Crystal & Space group & Method & DOS within ~0.4 eV of E$_{F}$ [states/eV per atom] \\
\hline
ZrGe3S2Se6 & P1 & r2SCAN+D3(BJ) & 0.283 \\